First-principles data

Q: What does r2SCAN give for RhSn4 (space group P3121) (at 2 GPa)?
A: The electronic DOS in a window of about ±0.4 eV centered on the Fermi energy is 0.281 states/eV per atom.